Computed values

Task: estimate the r²SCAN result for Ru₄Sr₃O₁₂ [I4/mmm, No. 139].
Answer: highest magnetic moment on any atom 1.32 Bohr magnetons, saturation magnetization 0.50 T, spin polarization ratio at the Fermi energy (absolute value) 86 % and magnetic energy difference ΔE = E_other − E_FM (lowest-energy other order) 7 meV per magnetic atom

Task: estimate the r²SCAN result for MnTa₈Tm₇C₁₆ [P1̄, No. 2] (NSP calculation).
Answer: crystal density 12.05 g/cm3 and DOS at the Fermi level 0.438 per eV per atom

Task: estimate the HSE06 result for Na₄P₂Se₆ [Cmce, No. 64].
Answer: calculated direct gap E_g^dir 3.00 eV and calculated band-gap energy (incl. SOC) 2.88 eV

Task: estimate the r²SCAN result for Pt₃Si₄(101̄) surface [C2/m, No. 12].
Answer: surface formation energy 1.2 J/m²

Q: What does r²SCAN give for Hf3Ni7 [P-1]?
A: The crystal density is 11.87 g/cm3, the E_hull (compound itself excluded from the hull) is 37 meV/atom, the cohesive energy is 5.65 eV/atom and the DOS at the Fermi level is 0.60 per eV per atom.

Task: estimate the r2SCAN+rVV10 result for a neutral Te vacancy in zinc-blende CdTe [F-43m] (Te-rich).
Answer: energy of formation 2.9 eV

Task: estimate the r²SCAN result for ZnCu₂GeTeS₃ [Cm, No. 8].
Answer: net magnetic moment μ 0.0 μB per atom

Q: What does r2SCANh give for MoZr₇Pb₈O₂₄ [Pm3̄m, No. 221]?
A: The calculated bandgap is 1.3 eV.

Q: What does r²SCAN give for MgPd5Se [P4/mmm]?
A: The formation energy is -0.4 eV/atom.

Task: estimate the r2SCAN+rVV10 result for HgDy₄Se₂ [R3̄m, No. 166] (remark: 4f levels left out).
Answer: calculated bandgap 0.0 eV

Task: estimate the r²SCAN result for La6Zn2O10(O2) [Cm].
Answer: formation energy -3.1 eV/atom

Task: estimate the r²SCAN result for interstitial O in Ca2Ga2O5 [Pbca].
Answer: O binding energy (one added atom) -1.06 eV, partial atomic volume of a single added O atom 5.4 Å^3 and net cell magnetic moment change ΔM for one added O atom 0.00 Bohr magnetons

Q: What does r²SCAN give for PtTi₃N [Cmcm, No. 63]?
A: The crystal density is 8.57 g/cm3, the E_hull (compound itself excluded from the hull) is 39 meV/atom, the cohesive energy is 6.21 eV/atom and the DOS at the Fermi level is 0.65 per eV per atom.

Q: What does r²SCAN give for V₃Ti₃N [Fd3̄m, No. 227]?
A: The crystal density is 5.52 g/cm3, the E_hull (compound itself excluded from the hull) is 83 meV/atom, the cohesive energy is 5.24 eV/atom and the DOS at the Fermi level is 1.10 per eV per atom.

Task: estimate the r²SCAN result for Mg₂BaO₃ [C2/m, No. 12].
Answer: shear modulus G 38 GPa and E-modulus 98 GPa

Task: estimate the r2SCAN+U result for orthorhombic Mo₃Y₂O₁₂ [Pbcn, No. 60].
Answer: formation energy -2.6 eV/atom

Task: estimate the r²SCAN result for nitratine (NaNO3) [R-3c] (face: (1 0 0)).
Answer: ⟨γ⟩_Wulff 0.21 J/m², Wulff area fraction of the main facet family 89 %, equilibrium crystal shape (ECS) flatness 1.45, crystal elongation from the Wulff construction 1, particle sphericity from the Wulff construction 0.825 and nanoparticle formation energy (size 5 nm) -0.978 eV/atom

Task: estimate the r2SCAN+rVV10 result for In2BiAs [I-42d].
Answer: atomic volume 33 Å³/atom

Q: What does derived from HSE06, and from the study of doping limits (r2SCAN+rVV10, against HSE06's band edges) give for Sm₂O₂Se [P3̄m1, No. 164]?
A: The width of the Fermi-level window between the doping limits is 4.23 eV.

Task: estimate the r²SCAN result for Ag2CdSiSeS3 [Cm].
Answer: crystal density 4.79 g/cm3, E_hull (compound itself excluded from the hull) 25 meV/atom and cohesive energy 3.38 eV/atom

Task: estimate the r²SCAN result for In₂Ge₂O₇(100) surface [Fd3̄m, No. 227].
Answer: E_vac − E_VBM 7.0 eV

Q: What does r²SCAN give for Na3SmBr6 [R3]?
A: The shear modulus G is 8 GPa and the E-modulus is 21 GPa.

Q: What does r²SCAN give for Sc4SnO [C2/c]?
A: The atomic volume is 19 Å³/atom.

Task: estimate the r2SCAN+rVV10 result for monoclinic RbTaO3 [C2/m].
Answer: net magnetic moment μ 0.0 μB per atom

Task: estimate the r²SCAN result for Ca₈Nb₇O₃₂P [P1, No. 1].
Answer: formation energy -2.8 eV/atom

Task: estimate the r2SCAN+rVV10 result for Ac₄PbTe₃ [I4/mmm, No. 139].
Answer: shear modulus G 27 GPa and E-modulus 69 GPa

Q: What does r²SCAN give for a hydrogen interstitial defect (Hᵢ) in AuPt₇ [Fm3̄m, No. 225]?
A: The H binding energy (one added atom) is -0.37 eV, the partial atomic volume of a single added H atom is 4.2 Å^3 and the net cell magnetic moment change ΔM for one added H atom is 0.00 Bohr magnetons.

Task: estimate the r²SCAN result for CuCaGe₃ [P2/m, No. 10].
Answer: net magnetic moment μ 0.0 μB per atom

Q: What does r²SCAN give for a hydrogen interstitial defect (Hᵢ) in TiHf₂N [Immm, No. 71]?
A: The H binding energy (one added atom) is 0.56 eV, the partial atomic volume of a single added H atom is 0.1 Å^3 and the net cell magnetic moment change ΔM for one added H atom is 0.00 Bohr magnetons.

Task: estimate the r²SCAN result for HgAg₂SiSeS₃(010) surface [Cm, No. 8].
Answer: surface formation energy 0.3 J/m²

Task: estimate the r²SCAN result for Ga₂Sc₅Sb [I4/mcm, No. 140].
Answer: highest magnetic moment on any atom 0.31 Bohr magnetons, saturation magnetization 0.14 T, spin polarization ratio at the Fermi energy (absolute value) 70 % and magnetic energy difference ΔE = E_other − E_FM (lowest-energy other order) 9 meV per magnetic atom

Task: estimate the HSE06 result for Ba3FeNb2O9 [P-3m1].
Answer: calculated direct gap E_g^dir 1.47 eV